crystal, space group, case, functional, remark, m_e* [m₀]
Sr3AsBr3, Pm-3m, -, WC, -, 0.39
CdSO4, Cmcm, -, LDA, -, 0.42
In2Ga2SSe3, Cm, -, r2SCAN, -, 0.14
TiGe2SiO8, Pmmn, -, r2SCAN, -, 1.17
Zr4S5O3, Pm, -, r2SCAN+D3(BJ)-ATM, doubtful, 0.75
SnSiO4, Pc, -, PBE, -, 0.77
NaBiTi2O6, R3, -, mBJ, doubtful, 1.85
Cs3RbGa4S8, C2, -, r2SCAN, doubtful, 0.34
BiSbSeTe2, C2/m, "nanosheet, 1 layer", r2SCAN+D3(BJ), -, 0.11
Zn2Cd4Se3Te3, Cm, -, PBEsol, doubtful: the gap is so narrow that the bands may be inverted, 0.05
ScGe2SbSe5, P3m1, "nanosheet, 1 layer", rev-vdW-DF2, -, 0.68
half-Heusler LuNiSb, -, -, PBEsol, doubtful: the gap is so narrow that the bands may be inverted, 0.70